When Ti3Ta (Fm-3m) is calculated with r²SCAN+rVV10, the magnetic moment per atom is 0.3 μ_B/atom.
We ran r²SCAN on V2Fe3Ge3 (P-31m) and found that its calculated band gap is 0.0 eV.